First-principles data

compound	system	theory	remark	result
wet-etch reaction in which aqueous HF2⁻ breaks the Si-Si bond of silicon modeled as a Si(OH)3-SiH2OH cluster	3 additional explicit water molecules, 1 M etchant, associative mechanism	PBE0-D3(BJ)/SMD//B3LYP-D4	this method missed its lab check; the change with temperature is unreliable	log10 of the Eyring rate constant per bond (s⁻¹) at 80 °C and 1 M etchant 1.4
clean TiN(100) surface	reaction Ru(PhEt)(Et-chd) → Ru(PhEt)* + Et-chd* (Ru(PhEt)(Et-chd) = (1-ethyl-1,4-cyclohexadiene)(ethylbenzene)ruthenium), A = 1.16 nm² per cell	RPBE//r²SCAN+rVV10	r2SCAN+rVV10 missed its lab check on barriers; a lower path may exist; a lower, reacted state exists; crowded by its periodic images; other bonds change too; the saddle may be that of another motion	barrier height measured from the adsorbed state 1.90 eV